{"compound": "gas-phase reaction [Zr(NH2)4]2 → 2 Zr(NH2)4", "method": "a collision-limit estimate on ωB97M(2)//PBE0-D3(BJ)", "remark": "not checked against measurements", "log10 of an upper bound on the high-pressure rate constant in s⁻¹ (200 °C)": 2.4, "log10 of an upper bound on the high-pressure rate constant in s⁻¹ (300 °C)": 5.6, "log10 of an upper bound on the high-pressure rate constant in s⁻¹ (400 °C)": 7.9}